First-principles data

Si5C (space group Imm2, No. 44) by MS-B86bl -> theoretical E_gap 0.0 eV
MgAg2Al2 (space group C2/m, No. 12), +2.4% biaxial strain in the (001) plane by DFT-HSE06 -> theoretical E_gap 0.0 eV
TiIrRhGa (space group F-43m, No. 216) by DFT-PBEsol (remark: doubtful: the cell is unstable against strain in DFT) -> C11 144.4 GPa, C12 277.8 GPa, C44 103.5 GPa
SiGe (space group P-3m1, No. 164), -0.75% biaxial strain in the (0001) plane by DFT-HSE06 -> unit-cell edge length a 3.878 angstrom, c lattice constant 6.468 angstrom, mass density 3.971 g cm⁻³, avg. NN distance rNN 2.386 angstrom, shortest bond length from Ge to its first coordination sphere 2.408 angstrom, maximum first-shell bond length around germanium 2.410 angstrom
ScGaAl2N4 (space group P3m1, No. 156), -0.5% uniaxial strain along [0001] by DFT-HSE06 -> theoretical direct gap Eg,dir 4.327 eV
CdPbSnSe3 (space group P3m1), on the lattice of MgPbSnSe3 by DFT (LDA) -> D(E) averaged from about 0.2 eV below to about 0.2 eV above EF 0.025 states/eV per atom
Rb4Au4Se2TeS (space group Imm2, No. 44) by vdW-DF3-opt1 -> ΔEf -0.7 eV/atom
Be2SnSiAs4 (space group I-4, No. 82), -1.6% biaxial strain in the (110) plane by DFT-r2SCAN -> elastic strain energy 5.784 meV per atom, mean in-plane stress σ∥ (positive = tensile) -2.883 GPa